Relaxed structures from a DFT study of C at the Σ3 (111)[1-10] symmetric tilt grain boundary (coherent twin) in fcc Rh

They can include metastable forms and reference structures, such as a clean host or a free molecule. Learned potentials proposed many of the starting structures, and made any amorphous part.

A bicrystal and its third vector (CRh144), relaxed in r2SCAN:
145
Lattice="8.0623 4.6548 0 -8.0623 4.6548 0 0 0 26.3823" pbc="T T T"
Rh -0.669 1.171 0
Rh 2.02 1.171 0
Rh -4.699 3.498 0
Rh -2.012 3.498 0.001
Rh 0.675 3.497 0
Rh 3.363 3.498 0.001
Rh 6.05 3.498 0
Rh -3.355 5.826 0
Rh -0.668 5.825 0
Rh 2.019 5.825 0
Rh 4.705 5.826 0
Rh 0.675 8.153 -0.002
Rh 0.676 0.395 2.196
Rh -3.356 2.723 2.2
Rh -0.668 2.722 2.2
Rh 2.02 2.722 2.2
Rh 4.707 2.723 2.2
Rh -2.012 5.05 2.2
Rh 0.676 5.048 2.2
Rh 3.363 5.05 2.2
Rh -4.698 5.05 2.2
Rh 6.049 5.05 2.2
Rh -0.668 7.377 2.196
Rh 2.02 7.377 2.196
Rh -2.013 1.948 4.388
Rh 0.676 1.948 4.386
Rh 3.364 1.948 4.388
Rh -6.04 4.275 4.379
Rh -3.354 4.273 4.388
Rh -0.669 4.272 4.388
Rh 2.02 4.272 4.388
Rh 4.705 4.273 4.388
Rh 7.391 4.275 4.379
Rh -2.014 6.6 4.386
Rh 0.676 6.597 4.379
Rh 3.365 6.6 4.386
Rh 0.675 8.151 6.537
Rh -0.678 1.169 6.578
Rh -4.695 3.504 6.578
Rh -2.012 3.497 6.587
Rh 0.675 3.491 6.587
Rh 3.363 3.497 6.587
Rh 6.045 3.504 6.578
Rh -6.035 5.824 6.578
Rh -3.351 5.827 6.587
Rh -0.664 5.816 6.578
Rh 2.014 5.816 6.578
Rh 4.701 5.827 6.587
Rh 0.674 0.467 8.738
Rh -0.734 7.337 8.737
Rh 2.083 7.337 8.738
Rh -3.351 2.728 8.799
Rh -0.679 2.721 8.799
Rh 2.028 2.721 8.799
Rh 4.699 2.728 8.799
Rh -2.009 5.038 8.8
Rh 0.674 5.007 8.78
Rh 3.358 5.038 8.799
Rh -4.666 5.067 8.78
Rh 6.015 5.067 8.78
C 0.674 8.15 9.903
Rh -2.009 1.953 10.995
Rh 0.674 1.983 11.015
Rh 3.357 1.953 10.995
Rh -3.351 4.262 10.995
Rh -0.681 4.269 10.995
Rh 2.028 4.269 10.995
Rh 4.698 4.262 10.995
Rh -2.048 6.578 11.015
Rh 3.396 6.577 11.015
Rh -5.98 4.308 11.059
Rh 7.327 4.308 11.059
Rh 0.674 6.523 11.059
Rh -0.668 1.173 13.224
Rh 2.015 1.173 13.224
Rh -4.697 3.489 13.224
Rh -2.014 3.494 13.211
Rh 0.673 3.499 13.212
Rh 3.361 3.494 13.211
Rh 6.044 3.489 13.224
Rh -3.362 5.819 13.212
Rh -0.677 5.82 13.224
Rh 2.024 5.82 13.224
Rh 4.708 5.819 13.212
Rh 0.673 8.149 13.263
Rh -2.014 1.943 15.415
Rh 0.673 1.945 15.421
Rh 3.36 1.943 15.415
Rh -6.043 4.271 15.424
Rh -3.358 4.269 15.415
Rh -0.672 4.27 15.415
Rh 2.018 4.27 15.415
Rh 4.704 4.269 15.415
Rh 7.389 4.271 15.424
Rh -2.017 6.596 15.421
Rh 0.673 6.594 15.424
Rh 3.363 6.596 15.421
Rh 0.673 0.393 17.607
Rh -3.356 2.718 17.605
Rh -0.671 2.72 17.605
Rh 2.018 2.72 17.606
Rh 4.703 2.719 17.605
Rh -4.7 5.047 17.604
Rh -2.015 5.045 17.605
Rh 0.673 5.045 17.604
Rh 3.362 5.045 17.605
Rh 6.047 5.047 17.604
Rh -0.672 7.373 17.607
Rh 2.019 7.373 17.607
Rh -0.67 1.168 19.801
Rh 2.018 1.168 19.801
Rh -4.701 3.496 19.801
Rh -2.014 3.496 19.802
Rh 0.674 3.495 19.802
Rh 3.361 3.496 19.802
Rh 6.049 3.496 19.801
Rh -3.357 5.823 19.802
Rh -0.67 5.823 19.801
Rh 2.017 5.823 19.801
Rh 4.704 5.823 19.802
Rh 0.674 8.15 19.801
Rh -2.013 1.945 21.997
Rh 0.674 1.945 21.998
Rh 3.362 1.945 21.997
Rh -6.044 4.272 21.997
Rh -3.357 4.273 21.997
Rh -0.669 4.272 21.997
Rh 2.018 4.272 21.997
Rh 4.705 4.273 21.997
Rh 7.393 4.272 21.997
Rh -2.013 6.6 21.998
Rh 0.674 6.6 21.997
Rh 3.362 6.6 21.998
Rh 0.675 0.394 24.183
Rh -3.356 2.722 24.183
Rh -0.669 2.721 24.183
Rh 2.019 2.721 24.183
Rh 4.706 2.722 24.183
Rh -4.7 5.049 24.184
Rh -2.012 5.049 24.183
Rh 0.675 5.049 24.184
Rh 3.362 5.049 24.183
Rh 6.05 5.049 24.184
Rh -0.669 7.377 24.183
Rh 2.018 7.377 24.183

A bicrystal and its third vector (CRh60), relaxed in r2SCAN:
61
Lattice="4.0312 2.3274 0.0006 -5.3749 4.6548 -0.0004 0.0032 0.0016 26.4842" pbc="T T T"
Rh 0.674 0.392 2.184
Rh -0.67 2.719 2.186
Rh 2.018 2.719 2.186
Rh -2.012 5.047 2.183
Rh 0.675 5.046 2.184
Rh -2.014 1.942 4.374
Rh 0.673 1.943 4.374
Rh 3.359 1.946 4.371
Rh -3.356 4.271 4.365
Rh -0.669 4.267 4.37
Rh -0.666 5.824 6.53
Rh -0.68 1.164 6.574
Rh 2.02 1.172 6.561
Rh -2.009 3.494 6.56
Rh 0.665 3.487 6.575
Rh -2.044 5.029 8.729
Rh 0.67 0.46 8.752
Rh -0.676 2.691 8.809
Rh 1.99 2.727 8.809
Rh 0.732 5.009 8.752
C -0.67 5.822 9.936
Rh -1.986 1.935 11.05
Rh 0.681 1.971 11.05
Rh 3.304 1.981 11.11
Rh -0.666 4.202 11.109
Rh -3.327 4.288 11.133
Rh -0.663 1.174 13.293
Rh 2.018 1.17 13.31
Rh -2.011 3.494 13.31
Rh 0.683 3.498 13.294
Rh -0.67 5.822 13.338
Rh -2.01 1.945 15.5
Rh 0.677 1.946 15.5
Rh 3.362 1.948 15.502
Rh -3.353 4.273 15.506
Rh -0.666 4.268 15.502
Rh 0.677 0.395 17.689
Rh -0.666 2.72 17.69
Rh 2.021 2.722 17.69
Rh -2.01 5.048 17.69
Rh 0.678 5.047 17.689
Rh -0.665 1.17 19.886
Rh 2.023 1.169 19.887
Rh -2.009 3.498 19.886
Rh 0.679 3.498 19.887
Rh -0.665 5.825 19.886
Rh -2.008 1.946 22.082
Rh 0.679 1.946 22.082
Rh 3.367 1.946 22.083
Rh -3.352 4.273 22.083
Rh -0.665 4.273 22.082
Rh 0.681 0.395 24.269
Rh -0.663 2.722 24.269
Rh 2.024 2.723 24.269
Rh -2.007 5.05 24.269
Rh 0.681 5.05 24.269
Rh -0.667 1.169 26.469
Rh 2.022 1.169 26.469
Rh -2.01 3.498 26.468
Rh 0.677 3.496 26.469
Rh -0.666 5.824 26.467

A bicrystal and its third vector (CRh36), relaxed in r2SCAN:
37
Lattice="4.0312 2.3274 0 -4.0312 2.3274 0 -0.0001 -0.0003 26.6104" pbc="T T T"
Rh 0.672 0.393 2.17
Rh -0.671 2.721 2.17
Rh 2.015 2.721 2.17
Rh -2.013 1.946 4.356
Rh 0.672 1.943 4.356
Rh 3.358 1.946 4.356
Rh -0.671 1.169 6.546
Rh 2.016 1.169 6.546
Rh 0.673 3.496 6.526
Rh 0.672 0.434 8.759
Rh -0.706 2.7 8.758
Rh 2.051 2.7 8.759
C 0.672 3.496 9.986
Rh 0.672 1.904 11.198
Rh -1.98 1.965 11.198
Rh 3.325 1.965 11.198
Rh -0.672 1.169 13.421
Rh 2.016 1.169 13.421
Rh 0.672 3.496 13.438
Rh -2.014 1.946 15.616
Rh 0.672 1.943 15.616
Rh 3.358 1.946 15.616
Rh 0.672 0.392 17.802
Rh -0.671 2.721 17.802
Rh 2.016 2.721 17.802
Rh -0.671 1.169 20
Rh 2.016 1.169 20
Rh 0.673 3.496 20.001
Rh -2.015 1.945 22.195
Rh 0.672 1.945 22.195
Rh 3.36 1.944 22.195
Rh 0.672 0.394 24.382
Rh -0.672 2.72 24.382
Rh 2.016 2.72 24.382
Rh -0.672 1.169 26.582
Rh 2.016 1.169 26.581
Rh 0.672 3.497 26.578
